According to transition-state theory on optB88-vdW//r2SCAN+rVV10, diethyl sulfide adsorbed on methylated amorphous SiO2 (a model of SiOCH), with 2.8 Si-CH3 and 1.4 OH per nm² (1.45 nm² cell) (remark: not checked against measurements; one patch of a glass that a learned potential made; the slab may have a lower form) has an Arrhenius desorption activation energy of the intact molecule at 250 °C of 0.83 eV, a log10 of the first-order rate constant for molecular desorption in s⁻¹ at 150 °C of 6.6, a log10 of the first-order rate constant for molecular desorption in s⁻¹ at 250 °C of 8.5, a log10 of the first-order rate constant for molecular desorption in s⁻¹ at 350 °C of 9.8 and a log10 of the first-order rate constant for molecular desorption in s⁻¹ at 450 °C of 10.7.

According to transition-state theory on rev-vdW-DF2//r2SCAN+rVV10, trimethoxy(phenyl)silane adsorbed on a-Si₃N₄ slab terminated by NH₂ (4.3 nm⁻²) and NH (4.3 nm⁻²) (slab cell with a surface area of 1.16 nm²) (remark: not checked against measurements; one patch of a glass that a learned potential made; the reference surface relaxed to a lower form; the slab has a lower form) has an Arrhenius desorption activation energy of the intact molecule at 250 °C of 0.79 eV, a log10 of the first-order rate constant for molecular desorption in s⁻¹ at 150 °C of 9.1, a log10 of the first-order rate constant for molecular desorption in s⁻¹ at 250 °C of 11.0, a log10 of the first-order rate constant for molecular desorption in s⁻¹ at 350 °C of 12.2 and a log10 of the first-order rate constant for molecular desorption in s⁻¹ at 450 °C of 13.0.

According to transition-state theory on r2SCAN+rVV10, (1-ethyl-1,4-cyclohexadiene)(ethylbenzene)ruthenium adsorbed on a full inhibitor layer of (dimethylamino)trimethylsilane (bound by SiMe3(NMe2) → SiC5H14N* + ½ H2; 1.9 per nm²), less one molecule per cell, on bare Ru(0001) (1.57 nm² cell) (remark: not checked against measurements; with estimated vibrations) has an Arrhenius desorption activation energy of the intact molecule at 250 °C of 1.79 eV, a log10 of the desorption prefactor of the molecularly adsorbed species in s⁻¹ at 250 °C of 17.2, a log10 of the first-order rate constant for molecular desorption in s⁻¹ at 150 °C of -4.2, a log10 of the first-order rate constant for molecular desorption in s⁻¹ at 250 °C of -0.1 and a log10 of the first-order rate constant for molecular desorption in s⁻¹ at 350 °C of 2.6.